{"formula": "InGaZnO₄ (amorphous)", "case": "O atom (bonded to 1 In and 2 Ga; 3.22 Å from the defect) at an O vacancy holding one H (charge -1; as H on metal; the missing O was bonded to 2 In and 1 Ga; nearest metals In at 1.9 Å, In at 2.5 Å, Ga at 3.1 Å, Ga at 3.7 Å and Ga at 3.8 Å)", "xc": "DFT-r2SCAN", "remark": "not checked against measurements; a learned potential made the glass; it may ionize in a larger cell; metals trap two of the electrons, and in HSE06 such forms are almost never as stable as charge +1; without the cell's charged background, about 0.2 eV higher per unit of positive charge; with the core hole its sign may differ", "initial-state O 1s core-level shift (CLS) from the mean O binding energy in the defect-free film [eV]": -0.12, "initial-state O 1s core-level shift (CLS) from the same atom's binding energy in the pristine structure [eV]": -0.12}